Computed values

quartz (SiO2) (P3_221), Fe at an interstitial site, net spin 4 μB at charge 0 and 3 μB at charge -1; HISS (remark: such values missed their lab check); vertical emission energy for radiative capture of an electron by the defect in charge state 0 0.36 eV; optical ionization energy (vertical) for electron detrapping from charge -1 2.90 eV; vertical emission energy for radiative capture of a hole by the defect in charge state -1 6.07 eV; vertical absorption energy for exciting a valence band electron to the defect at charge 0 8.62 eV
wurtzite AlN, substitutional C on the N site, net spin 1 μB at charge 0 and 0 μB at charge -1; r2SCAN (remark: this level is far from its measurements; such energies were too low in their lab check); vertical emission energy for radiative capture of an electron by the defect in charge state 0 2.92 eV; optical ionization energy (vertical) for electron detrapping from charge -1 4.37 eV; vertical emission energy for radiative capture of a hole by the defect in charge state -1 0.53 eV; vertical absorption energy for exciting a valence band electron to the defect at charge 0 1.99 eV
InGaZnO4 (P2/m), Se on O's site, with its cations ordered, on the O site with 2 Ga + 2 Zn neighbours at a mean 2.03 Å, net spin 1 μB at charge +3 and 0 μB at charge +2, in a metastable form at charge +3; HSE06 (remark: one charge is never the lowest (negative U); one charge would lose its carrier to a band; such energies were too low in their lab check); vertical emission energy for radiative capture of an electron by the defect in charge state +3 1.84 eV; vertical absorption energy for exciting a valence band electron to the defect at charge +3 1.18 eV
β-Si3N4, substitutional Rh on the Si site, net spin 2 μB at charge -1 and 3 μB at charge -2; r2SCAN (remark: such energies were too low in their lab check); vertical emission energy for radiative capture of an electron by the defect in charge state -1 1.35 eV; optical ionization energy (vertical) for electron detrapping from charge -2 2.88 eV; vertical emission energy for radiative capture of a hole by the defect in charge state -2 2.10 eV; vertical absorption energy for exciting a valence band electron to the defect at charge -1 3.64 eV
HfZrO4 (Pc), Y on Hf's site, net spin 2 μB at charge +1 and 1 μB at charge 0, in a metastable form at charge 0; DD-r2SCAN (remark: the same atoms are lower as another defect; such values missed their lab check); vertical emission energy for radiative capture of an electron by the defect in charge state +1 4.11 eV
alpha-Al2O3 (R-3c), Se on O's site, net spin 1 μB at charge +1 and 0 μB at charge 0; r2SCAN (remark: one charge is never the lowest (negative U); such energies were too low in their lab check); vertical emission energy for radiative capture of an electron by the defect in charge state +1 4.34 eV; optical ionization energy (vertical) for electron detrapping from charge 0 6.55 eV; vertical emission energy for radiative capture of a hole by the defect in charge state 0 0.60 eV; vertical absorption energy for exciting a valence band electron to the defect at charge +1 2.82 eV
monoclinic HfO2 (P21/c), Cu on Hf's site, net spin 1 μB at charge -2 and 0 μB at charge -3; HISS (remark: the host also self-traps holes; such values missed their lab check); vertical emission energy for radiative capture of a hole by the defect in charge state -3 3.79 eV; vertical absorption energy for exciting a valence band electron to the defect at charge -2 6.19 eV
monoclinic ZrO2 (P21/c), vacancy of O, on the O site with 4 Zr neighbours at a mean 2.21 Å, net spin 1 μB at charge +1 and 0 μB at charge 0, in a metastable form at charge +1; HISS (remark: such values missed their lab check); vertical emission energy for radiative capture of an electron by the defect in charge state +1 0.86 eV; optical ionization energy (vertical) for electron detrapping from charge 0 2.77 eV
bixbyite In2O3 (Ia-3), substitutional Ni on the In site, on the In site with 6 O neighbours at a mean 2.18 Å, net spin 0 μB at charge +1 and 1 μB at charge 0; DD-r2SCAN (remark: a lower electronic state was found; the host also self-traps holes; such values missed their lab check); vertical emission energy for radiative capture of a hole by the defect in charge state 0 0.05 eV; vertical absorption energy for exciting a valence band electron to the defect at charge +1 2.39 eV
α-Ge, substitutional Ag, net spin 1 μB at charge 0 and 2 μB at charge -1; HSE06 (remark: the spin is unsure; such energies were too low in their lab check); vertical emission energy for radiative capture of an electron by the defect in charge state 0 0.48 eV; optical ionization energy (vertical) for electron detrapping from charge -1 0.58 eV; vertical emission energy for radiative capture of a hole by the defect in charge state -1 0.21 eV; vertical absorption energy for exciting a valence band electron to the defect at charge 0 0.31 eV
diamond cubic Si (Fd-3m), substitutional Ag, net spin 1 μB at charge 0 and 2 μB at charge -1; HISS (remark: the spin is unsure; such values missed their lab check); vertical emission energy for radiative capture of an electron by the defect in charge state 0 0.45 eV; optical ionization energy (vertical) for electron detrapping from charge -1 0.69 eV; vertical emission energy for radiative capture of a hole by the defect in charge state -1 0.73 eV; vertical absorption energy for exciting a valence band electron to the defect at charge 0 0.97 eV
β-Ga2O3 (C2/m), Tc on Ga's site, on the Ga site with 6 O neighbours at a mean 2.00 Å, net spin 1 μB at charge +3 and 2 μB at charge +2, in a metastable form at charge +3; HISS (remark: such values missed their lab check); vertical emission energy for radiative capture of an electron by the defect in charge state +3 3.84 eV